ωB97M-V//ωB97X-D3(BJ) gives gaseous IrH(CH3O)Cl3 (remark: the singlet is spin-contaminated, so the true gap may be twice this; strong spin-orbit coupling is left out) an energy of the singlet relative to the triplet of 18.3 kJ/mol.
PW6B95-D3(BJ)//ωB97X-D3(BJ) predicts that gaseous MoCl2I2 (remark: the singlet is spin-contaminated, so the true gap may be twice this) has an energy of the singlet relative to the triplet of 31.1 kJ/mol.
ωB97M-V//ωB97X-D3(BJ) gives gaseous Ni(N(CH3)2)Cl (remark: the singlet is spin-contaminated, so the true gap may be twice this) an energy of the singlet relative to the triplet of 38.3 kJ/mol.